We ran DD-PBE0 on HSE06 geometries on the Ca–Zn complex (Ca_Al–Zn_Al) in 2H-aluminum nitride (charge 0, spin 1, about C1 symmetry, nucleus: N with 2 Al at 1.86 Å, 1 Zn at 2.04 Å and 1 Ca at 2.20 Å, 3.8 Å from the atom with the most spin) and found that its isotropic part of the nitrogen-14 hyperfine tensor is 10.5 MHz, its dipolar hyperfine coupling T of ¹⁴N (A∥ = A_iso + 2T) is 17.0 MHz, its ¹⁴N NQCC is 5.39 MHz and its integrated spin magnetization in the atom's Voronoi volume is 0.725 electrons. We ran HSE06 on V_O in amorphous In-Sb-O (In:Sb = 5:1 at. ratio) (remark: a learned potential made the glass; probably too shallow; leaves out levels buried in the valence band; some of its traps are shallow in r2SCAN, and may ionise in a larger cell) and found that its inter-site standard deviation of the occupied defect-state Kohn-Sham eigenvalue, charge 0 is 0.39 eV. When an O vacancy holding one H (charge 0; as H on metal; the missing O was bonded to 2 In and 1 Zn; nearest metals In at 2.0 Å, Zn at 2.1 Å, In at 2.6 Å, Ga at 3.2 Å and Ga at 3.3 Å) in a-InGaZnO4 obtained at a quenching rate of 270 K ps⁻¹ is calculated with r2SCAN (remark: not checked against measurements; a learned potential made the glass; it may ionize in a larger cell; this form is never the stable one in HSE06), the RMS field spread σB of the whole In, Ga and H EPR hyperfine pattern about its center of gravity is 639.4 mT, the rms EPR linewidth ΔB_rms (whole pattern, In, Ga and H hyperfine structure, top-contributing nucleus left out) is 51.5 mT and the spin participation ratio (as a fraction of a cell of about 170 atoms) is 0.035. We ran ωB97M(2) with measured sublimation enthalpies on the reaction WOF4(g) + 2 H2O(g) → W(s) + 3/2 O2(g) + 4 HF(g) (remark: the same calculation in ωB97M-V missed its lab check) and found that its reaction enthalpy ΔH at T = 298 K is 9.25 eV. When bare Ag(100) following oxygen adsorption, 9.0 × 10¹⁴ cm⁻² O added (1.33 nm² cell) is calculated with r2SCAN+rVV10 (remark: a rebuilt layer, which a real surface needn't reach), the mean atoms-in-molecules (AIM) charge on added O attached to 5 Ag and sitting more than 0.6 Å below the highest of them is -1.01 e and the mean bond length d_O–Ag of an added O atom bound to 5 Ag with at least one of them over 0.6 Å higher than itself is 2.258 angstrom. When crystalline InGaZnO4 (R3m) at a substitutional Sc doping level of 1.4×10²¹/cm³ (Zn-site fraction 11.1%) (crystal with Ga and Zn in separate layers, periodic array of neutral dopants, at the undoped r2SCAN lattice) is calculated with r2SCAN (remark: not checked against measurements), the average relative lattice constant change expected on relaxing the supercell is 0.374 %, the c-axis strain εc for an unconstrained cell is 0.430 %, the basal-plane strain upon cell relaxation is 0.346 %, the Δa/a per unit doping concentration is 2.74 Å³ and the calculated lattice-strain contribution to the doping-induced band gap change is -0.045 eV. We ran PBEsol on the band of the symmetric Mo-C stretch of CH2 bonded to two Mo and O (mixed with the skeletal bend at O bonded to C and two Mo; skeletal bend at Mo bonded to C and 10 Mo; one mode per cell) at the reacting site after the step OMe* → H2C=O* + H* (earlier: OMe is adsorbed alone) on bare molybdenum (110) substrate (1.1 nm² cell) (remark: not checked against measurements; the product may have lower forms) and found that its IR intensity per cell with the field normal to the surface is 0.1 km/mol. When a bilayer of α-In2Se3-type In2Te3 (fourfold side down) sliding from AbBcA BaAcB to AbBcA CbBaC stacking (sites lettered from the bottom, anions in capitals) is calculated with HSE06-D3(BJ) on r2SCAN+rVV10 geometries (remark: not checked against measurements; a layer's own planes slip at some shifts, so it may keep its form only by symmetry), the change in the potential step ΔV = V(vacuum above) − V(vacuum below) is -77.3 mV and the 2D ferroelectric polarization (half the magnitude of the out-of-plane dipole change per area on switching) is 0.342 pC/m. We ran r2SCAN on a Zn atom (bonded to 4 O; 3.60 Å from the defect) at an O vacancy holding two H (charge 0; as two H on metals; the missing O was bonded to 4 Zn; nearest metals Zn at 1.8 Å, Zn at 2.1 Å, Zn at 2.4 Å, Zn at 2.8 Å and Ga at 3.4 Å) in a-InGaZnO (In:Ga:Zn = 1:3:6) (remark: such values missed their lab check; a learned potential made the glass) and found that its ⁶⁷Zn NMR quadrupolar coupling parameter C_Q is 26.0 MHz and its electric field gradient asymmetry parameter is 0.87. When HF2⁻-mediated Si–N bond breaking in the SiF3-NHSiF3 cluster model of silicon nitride in water (3 further explicit waters, etchant at 1 mol/L, associative path) is calculated with ωB97M-V/C-PCM//B3LYP-D4 (remark: this method missed its lab check; the change with temperature is unreliable; ωB97M-V's Si-N barriers are far below those from measured etch rates), the decadic logarithm of the Eyring–Polanyi rate per bond in s⁻¹ at 80 °C with etchant at 1 mol dm⁻³ is 7.2. When a near-interface Si DB (back bonds to 2 Si + 1 O) in HfO2/SiO2/Si(001) model 2 (0.5 Å into the Si from interface 1, the upper (001) face of Si against SiO2, total charge 0, reaction: Si• + HF → Si-F + H) is calculated with HISS (remark: one path at one site in one model; the released atom ends up bonded, not free; an end point may not be fully relaxed; not checked against measurements), the ETS − E(DB⁰) − E(HF, gas) is 0.94 eV and the final-state energy relative to the isolated neutral dangling bond and gas-phase HF is -2.35 eV. When the gas-phase protolysis Ti(NH2)2Br2 + NH3 → Ti(NH2)3Br + HBr is calculated with ωB97X-D3(BJ), the distance between the newly bonded Ti and N atoms in the first product is 1.87 angstrom, the Mayer bond order of the first product's new titanium–nitrogen bond is 1.19, the partial atomic charge (Hirshfeld) on Ti in product 1 is 0.52 e, the H-Br distance (new bond, second product) is 1.42 angstrom and the Mayer bond order (MBO) of the newly formed H–Br bond in the second product is 0.99.